Computed values

Calculations on the gas-phase protolysis TaF5 + HBr → TaBrF4 + HF with ωB97M-V//ωB97X-D3(BJ) (remark: this method missed its lab check on activation energies; the saddle lies below the separated products) yield a Δ‡H at 298 K (singlet PES, referenced to separated reactants) of 20.0 kJ/mol.